First-principles data

Formula & Symmetry & Case & Theory & Remark & Result \\
\hline
Pt$_5$In & P$\bar{6}$2m & (0001)-plane biaxial strain: +1.6%, cell clamped out of plane & PET-OMat-S (machine-learned potential) & - & strain energy per atom 11.04 meV/atom; mean in-plane stress (negative in compression) 6.428 GPa \\
TaNb$_4$Mo & Cmmm & -1% uniaxial strain parallel to [100] & PET-OMAD-S (machine-learned potential) & - & volume per atom 17 Å^3/atom \\
Mo$_3$Ni & Pm$\bar{3}$n & - & HISS & - & Hill-averaged Poisson ratio 0.322; longitudinal wave velocity of the polycrystalline aggregate 6.598 km/s; polycrystalline shear wave velocity 3.380 km/s; Debye temperature from elastic constants 467.9 K \\
KIrS$_2$ & R3m & - & PBEsol+SOC & - & elastic stiffness c13 40.06 GPa; elastic stiffness c33 97.01 GPa; elastic stiffness c44 29.26 GPa; Hill-averaged Poisson ratio 0.276; longitudinal wave velocity of the polycrystalline aggregate 4.557 km/s; polycrystalline shear wave velocity 2.534 km/s \\
BaMg$_2$AgZn & I4mm & - & PET-OMat-S (machine-learned potential) & - & bulk modulus B$_0$ 34 GPa \\
L12 Cu$_3$Ag & Pm$\bar{3}$m & - & DFT (LDA) & - & density of states within about 0.2 eV of the Fermi energy 0.295 states/eV per atom; Drude plasma energy ħω_p averaged over directions 8.324 eV; directionally averaged resistivity–mean free path product 7.778 10⁻¹⁶ Ω m²; Voigt–Reuss–Hill shear modulus 56.08 GPa; Hill-averaged Young's modulus 152.0 GPa; elastic stiffness c11 211.0 GPa \\
VAu$_5$ & P2/m & -0.75% biaxial strain parallel to (001) & HSEsol & - & volume per atom 17 Å^3/atom \\
CdBr$_3$ & C2 & - & hybrid DFT (HSE06) & doubtful: it relaxed to a cell whose proportions differ from the given one's by over 8% & calculated VBM–CBM gap 3.6 eV \\